Simulation summary

Compound, Symmetry, Case, Method, Result
HfSnPb, C2/m, 2 + 2 superlattice, LAK, DOS near E_F (about ±0.4 eV) 0.375 states/eV per atom
Ru3Co2Cu, "P3m1, No. 156", -, DFT (r2SCAN), DOS near E_F (about ±0.4 eV) 0.781 states/eV per atom; spin polarization ratio near the Fermi energy -27.40 %; largest on-site spin moment 1.922 μ_B